- hexagonal-diamond germanium [P6_3/mmc, #194], ε_biax = +2.4% in the (11-20) plane: GGA-PBEsol E_strained − E_unstrained 12.35 meV/atom, avg. in-plane stress (+ = tension) 3.473 GPa
- RhCuGa2 intermetallic [I-4m2, #119]: HSE mean density of states in a window of roughly ±0.2 eV centred on EF 0.189 states/eV per atom, average electron speed at the Fermi level 9.848 10⁵ m/s, isotropic shear modulus μ (Hill approximation) 53.43 GPa, isotropic Young's modulus in the Voigt–Reuss–Hill (VRH) scheme 144.0 GPa, elastic modulus C11 216.5 GPa, elastic modulus C12 190.3 GPa
- ordered In0.25Ga0.75P0.75Sb0.25 [P3m1, #156]: PBEsol+D3(BJ) (remark: doubtful: it includes the strain energy of another functional's geometry) E_form -0.17 eV atom⁻¹
- MnAl5 [Amm2]: r2SCAN+rVV10 mean atomic volume 14.0 Å3/atom
- Li2CdGeSe2Te2 [Fmm2, #42], ε_biax = +1% in the (010) plane: GGA-PBEsol (remark: without LO-TO splitting) highest-frequency Γ mode without LO–TO splitting 372 cm⁻¹
- MgHf3O4 (magnesium hafnium oxide) [Pm-3m, #221]: r²SCAN lowest zone-centre optic mode frequency (negative when imaginary) -442.4 cm⁻¹
- LaCdSi2 [P-3m1]: SCAN (remark: doubtful: it includes the strain energy of another functional's geometry) E_form -0.38 eV atom⁻¹
- Zr2Co2Ni intermetallic [Immm, #71]: GGA-PBEsol mean density of states in a window of roughly ±0.2 eV centred on EF 1.158 states/eV per atom, isotropic shear modulus μ (Hill approximation) 35.58 GPa, isotropic Young's modulus in the Voigt–Reuss–Hill (VRH) scheme 100.0 GPa, Poisson's ratio (Voigt–Reuss–Hill average) 0.405, polycrystalline P-wave velocity 5.234 km/s, aggregate shear-wave velocity VS 2.088 km/s